Crystal & Symmetry & Method & Calculated offset of the absorption onset above the band gap [eV] & Optical absorption edge at 10 μm⁻¹ (direct transitions only) [eV] & Direct-transition absorption coefficient α(589 nm) [per μm] & Photovoltaic efficiency limit of a 0.5 μm film from direct optical transitions [%] \\
\hline
Cs$_2$CuMnI$_6$ & #139 & r2SCAN+U+rVV10 shifted to the HSE06 gap & 0.17 & 0.96 & 4.9 & 20.7 \\